tetragonal CuK4TlO2S [#123] was studied in HISS+SOC, where its B0 equals 30 GPa. cubic ZrZn6O8 [#225] was studied in PBEsol, where its B0 equals 149 GPa. trigonal Pt2Sn3S8Se2 [#156] was studied in PET-OMat-S+D3(BJ) (machine-learned potential), where its B0 equals 43 GPa. Within PBEsol, cubic TiSeTe [#216] is found to have a B0 of 43 GPa. Within PET-OMAD-S (machine-learned potential), orthorhombic La3Ag2Mg4Ca3 [#44] is found to have a B0 of 35 GPa. Within PET-OMat-S (machine-learned potential), trigonal MoTiSi3C5 [#156] is found to have a B0 of 186 GPa. orthorhombic TiZrV2N4 [#65] was studied in PET-MAD-S 1.6 (machine-learned potential) (remark: not the ground state), where its B0 equals 279 GPa. Within HSE06, Y3PdZn2 [P-3m1] is found to have a B0 of 70 GPa. Within Stillinger-Weber (force field), orthorhombic Cd5S2Se2Te [#44] is found to have a B0 of 53 GPa. Within MACE-MPA-0+D3(BJ) (machine-learned potential), monoclinic In2AgNaS2Te2 [#5] is found to have a B0 of 28 GPa. Within PET-OMat-S (machine-learned potential), monoclinic MgCaSrS3 [#15] is found to have a B0 of 57 GPa. Within PBEsol, CoIrGe2Si2 [R-3m] is found to have a B0 of 166 GPa. tetragonal LiNaS [#129] was studied in PET-OMAD-S (machine-learned potential), where its B0 equals 36 GPa. orthorhombic BiNiSc2 [#38] was studied in PBEsol, where its B0 equals 87 GPa. Ti3Pt3PbSi2 [Imm2] was studied in PET-OMat-S (machine-learned potential), where its B0 equals 148 GPa. Co2GaGe [Fm-3m] was studied in HSE06, where its B0 equals 161 GPa.